Simulation summary

PET-OMat-S (machine-learned potential) gives Ag5 Ni2 Ru1 Ti2 [P4/mmm, no. 123] an elastic modulus C44 of 69.70 GPa, a Poisson's ratio (Voigt–Reuss–Hill average) of 0.356, a polycrystalline longitudinal elastic wave velocity vl of 4.310 km s⁻¹, an aggregate shear-wave velocity VS of 2.036 km s⁻¹ and a Debye temperature ΘD from the average sound velocity of 272.7 K.
SevenNet-0 (machine-learned potential) predicts that BaSrSe2O8 [P-3m1] (on the lattice of BaSrS2O8) has an elastic modulus C44 of 24.54 GPa, a Poisson's ratio (Voigt–Reuss–Hill average) of 0.397, a polycrystalline longitudinal elastic wave velocity vl of 4.749 km s⁻¹, an aggregate shear-wave velocity VS of 1.963 km s⁻¹ and a Debye temperature ΘD from the average sound velocity of 254.7 K.